Computed values

compound, system, functional, isotropic ¹¹B hyperfine coupling a [MHz], axial ¹¹B hyperfine coupling b (A∥ = a + 2b) [MHz], quadrupole coupling eQVzz/h of ¹¹B [MHz], net spin on the atom (in its Voronoi cell) [electrons]
hexagonal BN, "defect pair of Al at the B position and C at the B position, at the measured lattice, charge 0, spin 1/2, about C1 symmetry, nucleus: B with 3 N at 1.45 Å, 2.48 Å from the atom with the most spin", DD-PBE0 on HSE06 geometries, 1.87, 1.54, 3.49, 0.029